Computed values

GGA-PBEsol run on MgLaNO (Pmc21), Au_Mg, substitution level 1/8 finished: computed max. energy gap near E_F = 1.086 eV, computed HOMO-LUMO gap = 0.000 eV
HSE run on Sr2Ti2O5 (P4/mmm), neutral C_i, vs. pure elements, 36 atoms/cell (remark: doubtful: it includes the strain energy of another functional's geometry) finished: E_f = 0.55 eV
r²SCAN run on InVO4-V, Fe_In, substitution level 1/4 finished: total spin magnetic moment of the cell = 5 μB, maximum atom-resolved spin moment = 3.922 μB
HSE run on cubic BaSi2, neutral Si_i, 24 atoms per supercell (remark: doubtful) finished: computed max. energy gap near E_F = 0.343 eV, computed HOMO-LUMO gap = 0.343 eV [observed: undoped BaSi2 (Pnma): band gap 1.3 eV]